Si₂P₂O in #36 was studied in PBEsol, where its harmonic mean of the directional hole effective masses equals 0.850 m_0.
Within r2SCAN+D3(BJ), InAlGaN₃ in #9 is found to have a harmonic mean of the directional hole effective masses of 0.510 m_0, a Hill shear modulus of 96.80 GPa, a Hill-averaged Young's modulus of 247.3 GPa, a maximum zone-centre vibrational frequency of the computational cell of 717.0 cm^-1, a mixing energy relative to InAl₂N₃ and InGa₂N₃ in the Cmc21 structure of 1.088 meV/atom and a polycrystalline Poisson's ratio ν (Hill average) of 0.277.
Within LAK, rucklidgeite (PbBi₂Te₄) is found to have a harmonic mean of the directional hole effective masses of 0.183 m_0.
ordered Cd₀.₆Hg₀.₂Zn₀.₂Te in #8 was studied in PBE, where its harmonic mean of the directional hole effective masses equals 0.116 m_0.